rigid-ion Morse (force field) predicts that cubic BaZrO3 in Pm-3m, no. 221 ((110)-plane biaxial strain: +2.4%, cell clamped out of plane) has an E_strain of 20.93 meV/atom and an average in-plane stress (σxx + σyy)/2 (tensile > 0) of 8.875 GPa.

MACE-MPA-0 (machine-learned potential) gives V5B2Si in I4/mcm (-1% uniaxial strain along [001]) an E_strain of 1.186 meV/atom and a σ (uniaxial, tension positive) of -3.366 GPa.

RPBE gives W2MoSi6 in C222, no. 21 (-1% isotropic strain within the (001) plane) an E_strain of 3.592 meV/atom and an average in-plane stress (σxx + σyy)/2 (tensile > 0) of -4.256 GPa.

PBE predicts that wurtzite BAs in P63mc (+2% biaxial strain in the (0001) plane) has an E_strain of 12.05 meV/atom and an average in-plane stress (σxx + σyy)/2 (tensile > 0) of 6.682 GPa.

SevenNet-0+D3(BJ) (machine-learned potential) gives NaBeSb in P63/mmc, no. 194 (-0.8% isotropic strain within the (0001) plane) an E_strain of 1.247 meV/atom and an average in-plane stress (σxx + σyy)/2 (tensile > 0) of -1.128 GPa.

LDA predicts that BaCaTi2O6 in P4/mmm, no. 123 (+2.4% isotropic strain within the (110) plane) has an E_strain of 15.52 meV/atom and an average in-plane stress (σxx + σyy)/2 (tensile > 0) of 8.702 GPa.

LDA gives GaAl5P3Sb3 in Cm (-2% uniaxial strain along [010]) an E_strain of 2.990 meV/atom and a σ (uniaxial, tension positive) of -2.000 GPa.

PET-OMAD-S (machine-learned potential) gives MgCdHf2O6 in R3, no. 146 (shear strain of +2.25% between the [0001] and [11-20] directions) an E_strain of 0.960 meV/atom and a shear component of the stress tensor of 1.128 GPa.

rigid-ion Morse (force field) predicts that Ca2SiO4 in P21/c, no. 14 (uniaxial strain ε = -3% along [100]) has an E_strain of 4.586 meV/atom and a σ (uniaxial, tension positive) of -3.331 GPa.

CHGNet 0.3.0 (machine-learned potential) gives NbAs in I41md, no. 109 (-2.4% isotropic strain within the (001) plane) an E_strain of 10.10 meV/atom and an average in-plane stress (σxx + σyy)/2 (tensile > 0) of -3.692 GPa.

GFN1-xTB (tight binding) gives Ge9Si in R3m, no. 160 (-2.4% isotropic strain within the (0001) plane) an E_strain of 12.80 meV/atom and an average in-plane stress (σxx + σyy)/2 (tensile > 0) of -3.561 GPa.

PBEsol predicts that AgGaSeTe in Cc, no. 9 (-2.4% isotropic strain within the (001) plane) has an E_strain of 5.561 meV/atom and an average in-plane stress (σxx + σyy)/2 (tensile > 0) of -1.367 GPa.

PBE+D3 gives cubic BaF2 in Fm-3m, no. 225 (uniaxial strain ε = -0.8% along [111]) an E_strain of 0.257 meV/atom and a σ (uniaxial, tension positive) of -0.505 GPa.

PBEsol predicts that InAl3O6 in R3, no. 146 (+0.75% isotropic strain within the (10-10) plane) has an E_strain of 1.189 meV/atom and an average in-plane stress (σxx + σyy)/2 (tensile > 0) of 2.908 GPa.

PET-OMAD-S (machine-learned potential) predicts that TiWAl6 in P4/mmm, no. 123 (-0.8% isotropic strain within the (001) plane) has an E_strain of 2.023 meV/atom and an average in-plane stress (σxx + σyy)/2 (tensile > 0) of -2.700 GPa.

revPBE gives BiAlO3 in R3m, no. 160 (+2.4% isotropic strain within the (0001) plane) an E_strain of 12.94 meV/atom and an average in-plane stress (σxx + σyy)/2 (tensile > 0) of 6.936 GPa.

PET-MAD-S 1.6 (machine-learned potential) predicts that InGaAl2AsP2Sb in Pm (+2.25% shear strain between [001] and [010]) has an E_strain of 0.953 meV/atom and a shear component of the stress tensor of 0.576 GPa.

rigid-ion Morse (force field) gives ZrSnO4 in Cmmm, no. 65 (-3% isotropic strain within the (010) plane) an E_strain of 45.98 meV/atom and an average in-plane stress (σxx + σyy)/2 (tensile > 0) of -21.26 GPa.

r2SCAN gives ZnCd2Hg3S3Te3 in Cm, no. 8 ((001)-plane biaxial strain: +1%, cell clamped out of plane) an E_strain of 1.981 meV/atom and an average in-plane stress (σxx + σyy)/2 (tensile > 0) of 1.058 GPa.

rigid-ion Morse (force field) gives MgZnSiO4 in C2/m (-3% uniaxial strain along [010], other dimensions held) an E_strain of 4.739 meV/atom and a σ (uniaxial, tension positive) of -5.103 GPa.

rev-vdW-DF2 gives WMo3Te8 in Pmm2, no. 25 (+1% axial strain along [100] at fixed cross-section) an E_strain of 0.903 meV/atom and a σ (uniaxial, tension positive) of 1.222 GPa.

MACE-MPA-0 (machine-learned potential) predicts that Ni3Cu3Sn2 in Pmm2 (+1% biaxial strain in the (001) plane) has an E_strain of 1.572 meV/atom and an average in-plane stress (σxx + σyy)/2 (tensile > 0) of 1.824 GPa.

MACE-MPA-0+D3(BJ) (machine-learned potential) predicts that HfSSe in P3m1, no. 156 (-2.4% isotropic strain within the (0001) plane) has an E_strain of 13.11 meV/atom and an average in-plane stress (σxx + σyy)/2 (tensile > 0) of -4.011 GPa.

PBE+D3(BJ) predicts that InGa3Te4 in P3m1, no. 156 ((0001)-plane biaxial strain: +4.5%, cell clamped out of plane) has an E_strain of 28.38 meV/atom and an average in-plane stress (σxx + σyy)/2 (tensile > 0) of 3.006 GPa.